When P hopping along Si³⁺-S(for O)-Si⁴⁺ at a Si(001)/SiO2 interface, model B (across 10: Si-O-Si 138°) with charge +1 is calculated with r2SCAN (VASP, on a learned potential's structure), the final-state energy relative to the initial state of the hop is 0.148 eV and the migration barrier height ΔE_m is 0.396 eV. When an elementary gallium diffusion step via Se–Si⁴⁺–O around site 27 in model B of the Si(001)–SiO2 boundary (substitutional Se at one O position, 153° and 144° Si–O–Si angles) is calculated with PET-MAD (a learned potential), the final-state energy relative to the initial state of the hop is 0.832 eV and the migration barrier height ΔE_m is 1.14 eV. When an elementary sulfur jump along O–Si⁴⁺–O in the amorphous SiO2 network (model A, around site 28, intertetrahedral Si–O–Si angles 126° and 147°) is calculated with PET-MAD (a learned potential), the final-state energy relative to the initial state of the hop is -0.174 eV and the migration barrier height ΔE_m is 2.49 eV. We ran PET-MAD (a learned potential) on the Si⁰ → Si²⁺ → O hop of Be in Si(001)/SiO2 interface model B (entry 21, d_Si-Si = 2.35 Å, θ_Si-O-Si = 142°, strain ε = -1.5%) and found that its final-state energy relative to the initial state of the hop is -0.507 eV and its migration barrier height ΔE_m is 0.303 eV. We ran PET-MAD (a learned potential) on B hopping along O-Si⁴⁺-O in amorphous SiO2 with an oxygen vacancy (around 102: Si-O-Si 141° and 162°) and found that its final-state energy relative to the initial state of the hop is -0.269 eV and its migration barrier height ΔE_m is 2.99 eV. When C hopping along NH(for O)-Si⁴⁺-NH(for O) at a Si(001)/SiO2 interface, model A (around 4: Si-O-Si 126° and 162°) at +2.0% strain is calculated with PET-MAD (a learned potential), the final-state energy relative to the initial state of the hop is 0.771 eV and the migration barrier height ΔE_m is 2.42 eV. We ran HSE06 hybrid DFT on the Ga jump along O-Y-O, with Y replacing Si⁴⁺, at a +4.5%-strained Si(110)/SiO2 interface (model C, around site 2, ∠Si-O-Si = 123° and 140°) (remark: the structure didn't stay intact) and found that its final-state energy relative to the initial state of the hop is 0.217 eV and its migration barrier height ΔE_m is 0.274 eV. We ran PET-MAD (a learned potential) on Si hopping along Ge(for Si³⁺)-O-Si⁴⁺ at a Si(110)/SiO2 interface, model D (across 7: Si-O-Si 127°) at -3.0% strain and found that its final-state energy relative to the initial state of the hop is 0.873 eV and its migration barrier height ΔE_m is 1.22 eV. We ran PET-MAD (a learned potential) on the CH2–Si(4+)–CH2 diffusion step of carbon at the (110)-oriented Si/SiO2 boundary (structure D, oxygen replaced by CH2 at both ends, 141° and 127° Si–O–Si angles around site 25) with +1.0% applied strain and found that its final-state energy relative to the initial state of the hop is 3.60 eV and its migration barrier height ΔE_m is 3.94 eV. We ran r2SCAN (CP2K, on a learned potential's structure) on the O-to-O hop of magnesium past substitutional Sn on the Si⁴⁺ site in model B of the Si(110)–SiO2 interface (Si–O–Si bond angles 139° and 128° around site 23) and found that its final-state energy relative to the initial state of the hop is 2.28 eV and its migration barrier height ΔE_m is 2.76 eV. When the -5.0%-strained (001) Si/SiO2 interface (model B) with oxygen diffusing along Si³⁺-Si³⁺-O (entry #1, Si-Si = 2.26 Å, Si-O-Si = 123°) is calculated with r2SCAN (CP2K, on a learned potential's structure), the final-state energy relative to the initial state of the hop is 6.40 eV and the migration barrier height ΔE_m is 6.91 eV. We ran PET-MAD (a learned potential) on S hopping along Ge(for Si¹⁺)-Te(for O)-Si⁴⁺ at a Si(111)/SiO2 interface, model C (across 20: Si-O-Si 135°) and found that its final-state energy relative to the initial state of the hop is 0.00439 eV and its migration barrier height ΔE_m is 1.22 eV. We ran PET-MAD (a learned potential) on Si migration along the Si⁰-Si³⁺-O path at the Si(001)/SiO2 interface (model A, entry 2, Si-Si bond length 2.33 Å, Si-O-Si bond angle 124°) and found that its final-state energy relative to the initial state of the hop is 0.248 eV and its migration barrier height ΔE_m is 1.09 eV. We ran PET-MAD (a learned potential) on P hopping along O-Si⁴⁺-O in amorphous SiO2 with an oxygen vacancy (around 113: Si-O-Si 148° and 147°) and found that its final-state energy relative to the initial state of the hop is -0.442 eV and its migration barrier height ΔE_m is 1.14 eV. When O hopping along Sn(for Si⁰)-Si²⁺-CH2(for O) at a Si(001)/SiO2 interface, model A (entry 7: Si-Si 2.40 Å, Si-O-Si 136°) is calculated with PET-MAD (a learned potential), the final-state energy relative to the initial state of the hop is 1.41 eV and the migration barrier height ΔE_m is 3.12 eV. When the Si⁰–Si²⁺–O diffusion pathway for arsenic in the -1 charge state at the interface between (110) silicon and SiO2 (model A, entry 40: Si–Si = 2.33 Å, Si–O–Si = 145°) is calculated with PET-MAD (a learned potential), the final-state energy relative to the initial state of the hop is 1.21 eV and the migration barrier height ΔE_m is 2.24 eV. We ran PET-MAD (a learned potential) on O migration along Si²⁺–BH–Si⁴⁺ (BH replacing O) at a thick Si(001)/SiO2 interface (model F, across 25, ∠Si–O–Si = 159°) and found that its final-state energy relative to the initial state of the hop is -0.369 eV and its migration barrier height ΔE_m is 2.41 eV. We ran PET-MAD (a learned potential) on B hopping along O-Si⁴⁺-NH(for O) at a thick rough Si(001)/SiO2 interface, model C (around 24: Si-O-Si 136° and 125°) at -2.0% strain with charge +1 and found that its final-state energy relative to the initial state of the hop is -0.601 eV and its migration barrier height ΔE_m is 2.03 eV. When Pt hopping along O-Si⁴⁺-O at a Si(110)/SiO2 interface, model G (around 18: Si-O-Si 137° and 153°) at -0.1% strain is calculated with PET-MAD (a learned potential), the final-state energy relative to the initial state of the hop is 1.34 eV and the migration barrier height ΔE_m is 2.39 eV. When O hopping along Si³⁺-CH2(for O)-Si⁴⁺ in amorphous SiO2 with an oxygen vacancy (across 38: Si-O-Si 148°) is calculated with PET-MAD (a learned potential), the final-state energy relative to the initial state of the hop is 0.337 eV and the migration barrier height ΔE_m is 1.62 eV. When the O→O hop of H across Sc_Si (Sc for Si⁴⁺) in a-SiO2 (model A, strain +5.0%, site 12, θ(Si–O–Si) = 123°, 154°) is calculated with PET-MAD (a learned potential), the final-state energy relative to the initial state of the hop is 0.623 eV and the migration barrier height ΔE_m is 0.794 eV. When O hopping along Ge(for Si⁴⁺)-CH2(for O)-Si⁴⁺ in amorphous SiO2, model G (across 21: Si-O-Si 130°) is calculated with PET-MAD (a learned potential, repeats: 2x2x1), the final-state energy relative to the initial state of the hop is -0.980 eV and the migration barrier height ΔE_m is 2.03 eV. When the Si³⁺–Si³⁺–O jump of Ga in model B of the SiO2/Si(001) interface (entry 1, 2.26 Å Si–Si bond, 123° Si–O–Si angle) is calculated with HSE06 (VASP, on relaxed structures), the final-state energy relative to the initial state of the hop is 1.36 eV and the migration barrier height ΔE_m is 1.37 eV. We ran PET-MAD (a learned potential) on Cu diffusion via the O-Si⁴⁺-O path in a-SiO2 with net charge +1 (model B, site 63, Si-O-Si bond angles of 130° and 136°) and found that its final-state energy relative to the initial state of the hop is -1.82 eV and its migration barrier height ΔE_m is 0 eV. We ran HSE06 (CP2K, on relaxed structures) on the sulfur jump along O–Si(IV)–NH in model A of amorphous SiO2 (NH in place of oxygen, around 28, Si–O–Si bond angles 126° and 147°) and found that its final-state energy relative to the initial state of the hop is -0.952 eV and its migration barrier height ΔE_m is 2.70 eV. We ran PET-MAD (a learned potential) on the aluminum jump along Si(IV)-O-Si(IV) in amorphous SiO2 model B (across bridge 27, Si-O-Si bond angle of 137°) and found that its final-state energy relative to the initial state of the hop is -0.139 eV and its migration barrier height ΔE_m is 1.25 eV. When the Si⁰ → Si²⁺ → O hop of Zr in Si(001)/SiO2 interface model B (entry 21, d_Si-Si = 2.35 Å, θ_Si-O-Si = 142°, strain ε = -1.5%) is calculated with PET-MAD (a learned potential), the final-state energy relative to the initial state of the hop is 0.736 eV and the migration barrier height ΔE_m is 2.05 eV. We ran PET-MAD (a learned potential) on Li migration along the Si⁰-Si³⁺-O pathway at the Si(111)/SiO2 interface (model E, entry 33, Si-Si bond length 2.43 Å, Si-O-Si bond angle 131°) and found that its final-state energy relative to the initial state of the hop is 4.12 eV and its migration barrier height ΔE_m is 4.22 eV. When the Ge(Si3+ site)-O-Si4+ migration step of Al in Si(111)/SiO2 interface structure A (across #40, Si-O-Si = 159 deg) is calculated with HSE06 (CP2K, on relaxed structures), the final-state energy relative to the initial state of the hop is 0.990 eV and the migration barrier height ΔE_m is 1.46 eV. When a single Ca hop via Si⁰-Si²⁺-O (Si(001)/SiO2 interface, model A, entry #20, r(Si-Si) = 2.36 Å, θ(Si-O-Si) = 139°, ε = +8.0%, q = +1) is calculated with PET-MAD (a learned potential), the final-state energy relative to the initial state of the hop is 0.716 eV and the migration barrier height ΔE_m is 0.885 eV. We ran HSE06 hybrid DFT on S diffusion via Ge (replacing Si¹⁺) → Po (replacing O) → Ge (replacing Si⁴⁺) in Si(111)/SiO2 interface model C (across 30, ∠Si–O–Si = 144°) and found that its final-state energy relative to the initial state of the hop is 0.273 eV and its migration barrier height ΔE_m is 1.06 eV. We ran r2SCAN (CP2K, on a learned potential's structure, spin orbit: False) on lead diffusion via Si¹⁺–Si¹⁺–O in model D of the Si(110)/SiO2 interface (entry 51, d(Si–Si) = 2.46 Å, ∠Si–O–Si = 149°) at an applied strain of +3.0% and found that its final-state energy relative to the initial state of the hop is -0.435 eV and its migration barrier height ΔE_m is 0.356 eV.